First-principles data

compound & symmetry & case & theory & remark & result \\
\hline
Ca2PtSe & R-3m & on the lattice of Ba2PtSe & r2SCAN meta-GGA & - & theoretical band gap 1.2 eV \\
Ta$_{2}$NbW$_{5}$ & P$\bar{4}$m2 & - & DFT (PBEsol) & without LO-TO splitting & highest zone-center phonon 249 cm⁻¹ \\
Sr$_{2}$Y$_{2}$AgAuSe$_{6}$ & Amm2 & - & DFT-LDA & doubtful: it includes the strain energy of another functional's geometry & formation energy -1.5 eV per atom \\
YHfInAl & P4mm & - & r2SCAN meta-GGA & - & formation energy -0.4 eV per atom \\